Calculated properties

Task: estimate the r2SCAN+SOC result for monoclinic CNSc (C2/m) (remark: doubtful: it includes the strain energy of another functional's geometry).
Answer: formation energy -0.72 eV per atom